Formula & System & Functional & Remark & Vacuum level of the positively polarized surface relative to the negatively polarized surface [eV] \\
\hline
free-standing (011) slab of polar orthorhombic (Pca21) Hf0.5Zr0.5O2 with 4 cation layers & P ∥ c, alternating Hf/Zr planes, 1 × (OH⁻ on the P+ face, H⁺ on the P− face) adsorbed per 37 Å² & PBEsol on r2SCAN+rVV10 geometries & not checked against measurements; sensitive to the arrangement of H & 1.01 \\